First-principles data

We ran r²SCAN on a (100)-oriented surface of Nb₂ScSi₂ in P4/mbm, No. 127 and found that its vacuum work function is 3.60 eV.
We ran r2SCANh on Ga₁₅O₃₂WZn₈ in R-3m, No. 166 and found that its formation enthalpy is -1.99 eV/atom.
We ran r2SCAN+rVV10 on Ag₂GeK₂Se₄ in Fddd, No. 70 and found that its bulk elastic modulus is 27 GPa.
We ran rev-vdW-DF2 on Nb₃Te₂ in I4/mmm, No. 139 and found that its volume is 22.4 A^3/atom.
We ran the study of a defect (r2SCAN, against HSE06's band edges) on Pd_Ga in AlGa₃P₄ in I-42m, No. 121 and found that its defect formation energy at mid-gap under the most favorable growth conditions is 2.06 eV and its defect formation energy at mid-gap on the lowest-energy site under the most favorable growth conditions is 2.06 eV.
When Mg2CuZn in Fm-3m is calculated with r²SCAN, the total magnetic moment per atom is 0.00 μB per atom.
When the (131) surface of ZrPdAl2 in Cmcm is calculated with r²SCAN, the surface energy σ is 1.86 J/m^2.
We ran r²SCAN on D1a Ni₄W and found that its crystallographic density D_x is 12.24 g/cm^3, its E_hull (compound itself excluded from the hull) is -7 meV per atom, its cohesive energy is 5.38 eV/atom and its total density of states (TDOS) at E_F is 0.87 per eV per atom.
When Au on Cd's site in Cd2Zn2TeSe3 in C2 is calculated with the study of a defect (r2SCAN+rVV10, along one configuration coordinate), the FWHM of the defect emission band at 300 K is 0.23 eV and the defect Huang-Rhys factor S is 9.0.
When InN₃Y₄ in P6₃/mmc, No. 194 is calculated with r²SCAN, the crystallographic density D_x is 5.95 g/cm^3, the E_hull (compound itself excluded from the hull) is 32 meV per atom, the cohesive energy is 5.76 eV/atom and the total density of states (TDOS) at E_F is 0.23 per eV per atom.
When the (100) surface of Sc6In2O in Fm-3m is calculated with r²SCAN, the r2SCAN E_ads(NH₃, molecular) is -0.91 eV.
When Ca₃FeO₆Rh in R-3c, No. 167 is calculated with r²SCAN, the maximum atomic magnetic moment μ_max is 3.84 Bohr magnetons, the magnetic polarization J is 0.00 T and the magnetic energy difference ΔE = E_other − E_FM (lowest-energy other order) is -2 meV per magnetic atom.
We ran r²SCAN on a (0001)-oriented surface of hcp Hf and found that its vacuum work function is 4.46 eV. Measurements on Hf (P63/mmc) find a work function of 3.53 eV (Richardson plot, bulk metal, thermionic emission).
When a (112)-oriented surface of Al₉Cu₂Sr in I4₁/amd, No. 141 is calculated with r²SCAN, the vacuum work function is 3.87 eV.
We ran r2SCAN+rVV10 on neutral V_Ge in GeNbTe₆ in C2/m, No. 12 and found that its ΔM_tot per vacancy is 0.00 Bohr magnetons.
When As₇In₂₄NiSe₄₈ in P1, No. 1 is calculated with r2SCAN+rVV10, the volume is 27.1 A^3/atom.